According to PET-MAD-S 1.6 (machine-learned potential), PbHgSeS (Pm) has an energy of mixing from PbHgS2 and PbHgSe2 in the P3m1 structure of 4.118 meV/atom.